{"formula": "Pb6SeS5", "sg": "C2/m", "case": "-1.5% biaxial strain in the (010) plane", "xc": "PET-OMat-S (machine-learned potential)", "volume per atom [A^3/atom]": 27.1}
{"formula": "InS", "sg": "P-6m2", "xc": "PBE+D3(BJ)", "lowest q = 0 optical phonon frequency ν_opt (minus sign if imaginary) [1/cm]": 21.80}
{"formula": "Pb3Zn3S5Te", "sg": "P3m1", "xc": "LDA", "remark": "doubtful: it includes the strain energy of another functional's geometry", "formation enthalpy [eV atom⁻¹]": -0.46}
{"formula": "Al2PAs", "sg": "Pm", "xc": "RPBE+D3", "hole effective mass mh* harmonically averaged over directions [m₀]": 0.301}
{"formula": "LiAgF2", "sg": "R-3m", "case": "-2% uniaxial strain along [1-100]", "xc": "PBE", "lattice constant a [Å]": 3.003, "c [Å]": 18.92, "density [g/cm^3]": 5.080, "average nearest-neighbor distance [Å]": 2.039, "smallest first-neighbour distance of fluorine [Å]": 2.026, "distance from F to its farthest first-shell neighbor [Å]": 2.079}
{"formula": "Mg2VO4", "sg": "Fd-3m", "xc": "LDA", "Hill-averaged shear modulus GH [GPa]": 80.24, "modulus of elasticity (Hill average) [GPa]": 209.6, "elastic tensor component C11 [GPa]": 269.0, "elastic tensor component C12 [GPa]": 136.0, "elastic tensor component C44 [GPa]": 90.97, "maximum local spin moment [Bohr magnetons]": 0.920}
{"formula": "BaCaOS", "sg": "R3m", "xc": "PBE", "calculated energy band gap [eV]": 2.22}
{"formula": "galena (lead sulfide)", "case": "at a pressure of 1 GPa", "xc": "AM05", "hole effective mass mh* harmonically averaged over directions [m₀]": 0.116, "measured": "PbS (Fm-3m) at ambient pressure: hole mass = 0.1 m_e"}
{"formula": "B3AlN2P2", "sg": "P3m1", "xc": "PBEsol", "elastic tensor component C13 [GPa]": 56.95, "elastic tensor component C33 [GPa]": 520.8, "elastic tensor component C44 [GPa]": 98.20, "Poisson's ratio (Voigt–Reuss–Hill average)": 0.239, "aggregate compressional wave velocity VP [km/s]": 10.75, "shear sound speed (polycrystalline) [km/s]": 6.294}
{"formula": "wurtzite gallium phosphide", "case": "uniaxial strain ∥ [1-100]: +0.5%", "xc": "PBEsol", "lowest q = 0 optical phonon frequency ν_opt (minus sign if imaginary) [1/cm]": 73.47}
{"formula": "Pb2OTe", "sg": "R-3m", "xc": "SevenNet-0 (machine-learned potential)", "formation enthalpy [eV atom⁻¹]": -0.57}
{"formula": "Mg2ZnO3", "sg": "C2/m", "case": "-3% biaxial strain in the (010) plane", "xc": "rigid-ion Morse (force field)", "volume per atom [A^3/atom]": 9.0}